With HSE06 (relaxed in HSE06), we obtain for self-trapped holes (a peroxide at charge +2) in amorphous In-Ga-Zn oxide (In:Ga:Zn = 1:1:2) (Fermi level at the conduction band minimum, against the perfect film) (remark: a learned potential made the glass; not checked against measurements, and a related check on crystals missed) a std. dev. across sites of the q = +1 formation energy at the top of the valence band of 0.15 eV.